{"formula": "LaAuSn(110) slab", "sg": "F-43m, cubic", "xc": "r²SCAN", "surface formation energy [J/m2]": 1.1}
{"formula": "Ir₃BeGa₂(001) slab", "sg": "P4mm, tetragonal", "xc": "r²SCAN", "surface formation energy [J/m2]": 1.8}
{"formula": "TlGa₅(OH)₆F₁₂(10-1) slab", "sg": "P-1, triclinic", "xc": "r²SCAN", "surface formation energy [J/m2]": 0.6}
{"formula": "KBa₁₄GdSc₁₆O₄₀(20-1) slab", "sg": "Pm, monoclinic", "xc": "r²SCAN", "surface formation energy [J/m2]": 0.9}
{"formula": "Hf₂Zr₂Hg₂C₃(0001) slab", "sg": "P-3m1, trigonal", "xc": "r²SCAN", "surface formation energy [J/m2]": 0.9}
{"formula": "HgAl₂SiO₆(110) slab", "sg": "P2₁/c, monoclinic", "xc": "r²SCAN", "remark": "perhaps lowered by a distortion", "surface formation energy [J/m2]": 0.9}
{"formula": "Zr₂CuSb₃(001) slab", "sg": "P-4m2, tetragonal", "xc": "r²SCAN", "surface formation energy [J/m2]": 0.7}
{"formula": "AsS", "sg": "Pbcn", "case": "(010) surface", "xc": "r²SCAN+rVV10", "surface formation energy [J/m2]": 0.2}